Simulation summary

[r²SCAN] Pd at the Σ17 (530)[001] symmetric tilt boundary in bcc Mo, solute on the Mo site 0.5 Å away from the interface plane, boundary area of 0.87 nm² per solute atom (remark: this method missed its lab check): energy change on moving the solute from a substitutional site in bulk Mo to the segregation site = -1.24 eV